First-principles data

At the r²SCAN level, HfVSi (space group P4/nmm) shows a free-carrier plasma energy without interband screening of 3.86 eV, a lowest principal unscreened plasma frequency of 2.84 eV, a lowest-energy plasmon of 18.66 eV, a fraction of incident sunlight absorbed by an opaque specimen of 43 %, a luminous transmittance of a 10 nm thick film of 21 % and a spectral width of the indefinite-permittivity range of 0.00 eV.

At the r²SCAN level, Ca2Pd4GeAs3 (space group P-4m2, no. 115) shows a free-carrier plasma energy without interband screening of 4.42 eV, a lowest principal unscreened plasma frequency of 4.22 eV, a lowest-energy plasmon of 14.46 eV, a plasmonic FOM (−Re ε/Im ε) at 633 nm of 0.92, a fraction of incident sunlight absorbed by an opaque specimen of 38 % and a luminous transmittance of a 10 nm thick film of 49 %.